With r2SCAN, we obtain for PSc₄SiTe₂ [P2/m] a formation enthalpy of -1.3 eV atom⁻¹.
With r2SCAN, we obtain for BaPtGe [Pnma] a number of 5p electrons per barium atom in filled states of 6.0, a band center ε_5p − EF of occupied Ba states of -13.82 eV, a number of 5d electrons per platinum atom in filled states of 9.1, a band center ε_5d − EF of occupied Pt states of -3.38 eV, a number of 4s electrons per germanium atom in filled states of 1.7 and a band center ε_4s − EF of occupied Ge states of -8.35 eV.
Calculations on SbSe₄Y₅ [Immm] with r2SCAN+rVV10 yield a density of states at the Fermi energy including spin-orbit interaction of 0.47 per eV per atom.
Calculations on AsHgS₃Tl [Cmce] with r2SCAN+rVV10 yield a DOS effective mass md* of the conduction band of 0.61 m_e, an effective density of states in the conduction band at room temperature of 1.2e+19 per cm³, an energy separation between the two lowest conduction bands of 0.31 eV, a hole effective mass mp* of 1.5 m_e, a valence band DOS mass of 2.1 m_e and an effective valence band density of states (300 K) of 7.9e+19 per cm³.